Computed values

TiN(111), with a full layer of NH in the places of the next N, Cl atom (bonded to B; accepting 2 H bonds from N; one of 3 alike) of intact adsorbed BCl3, coverage 1.08 per nm² by PBEsol ΔSCF on r2SCAN+rVV10 geometries (remark: its lab check passed, but had no case like this; an idealized termination) -> core-level Cl 2p3/2 binding energy (from the Fermi level, calibrated to one measured line) 199.11 eV
AlN(10-10) with one NH2 on each surface Al atom and one H on each surface N atom, Cl atom (in Cl3Ti; bonded to Ti; accepting 2 H bonds from N; one of 2 alike) of the adsorbed product of the step N-H* + TiCl4 → N-TiCl3* + HCl, coverage = 1.08/nm2 by HSE06 ΔSCF on r2SCAN+rVV10 geometries (remark: its lab check passed, but had no case like this; the product may have lower forms) -> core-level Cl 2p3/2 binding energy (from the vacuum level of the adsorbate-free surface, calibrated to one measured line) 202.06 eV